formula, symmetry, functional, remark, magnetization M [μ_B/atom]
K2Mn3F12, R-3m, r2SCAN+U, the magnetic order is undecided, 0.65
LaTh2O4N, Imm2, DFT (r2SCAN), -, 0.00
phosphorus tribromide, Pnma, r2SCAN+rVV10, -, 0.00
Co2WCl7, Pm, r2SCAN+U, the magnetic order is undecided, 0.60
Cs4Li2Sc4S9, P3m1, DFT (r2SCAN), -, 0.00
ZnHfN2, R-3m, hybrid DFT (HSE06), -, 0.00
In7IrSiO8, F-43m, DFT (PBE), -, 0.00
AgGaI4, P-42c, r2SCAN+rVV10, -, 0.00
Tl4Mn3Se5, Cm, r2SCAN+rVV10, -, 0.00
AgTcCl6, C2, r2SCAN+rVV10, -, 0.25
Rb2FeCl5, Cm, r2SCAN+U+rVV10, -, 0.00
Mg2Mn3Pt5, P4/m, DFT (r2SCAN), -, 0.00
Ga2SnAs2Se, R3m, DFT (r2SCAN), -, 0.00
RaBaPo2Te2, C2, r2SCAN+rVV10, -, 0.00
FeO, I-4m2, r2SCAN+rVV10, -, 0.00
AuCu3-type YPd3, -, DFT (PBE), -, 0.00